Calculated properties

Within r²SCAN, orthorhombic Ca₅ScAg₆ (Cmmm, No. 65) is found to have a Ca 3d partial density of states at the Fermi level per eV per Ca atom of 0.68, a Sc 3d partial density of states at the Fermi level per eV per Sc atom of 1.78 and an Ag 4d partial density of states at the Fermi level per eV per Ag atom of 0.039.
Within r²SCAN+U+rVV10 shifted to the HSE06 gap, KTlFe2Cl8 (C2/m) is found to have a refractive index at 589 nm in a direction 19° from the a axis of 1.82, a b-axis refractive index at 589 nm of 1.86 and a refractive index at 18° from [001] at a wavelength of 589 nm of 1.90.
Within r²SCAN, tetragonal RhAgSn₄ (I4/mcm, No. 140) is found to have a reflectivity at 450 nm of 62 %, a reflectivity at 550 nm of 61 %, a reflectivity at 633 nm of 63 % and a reflectivity at 650 nm of 64 %.
Within r²SCAN, tetragonal Fe₂Rh₄ZnGa (P4/mmm, No. 123) is found to have a G of 107 GPa, a modulus of elasticity of 275 GPa, a Poisson's ratio (μ) of 0.29, a ρ of 10.3 g/cc, a bulk modulus of 217 GPa and a universal elastic anisotropy index of 0.21.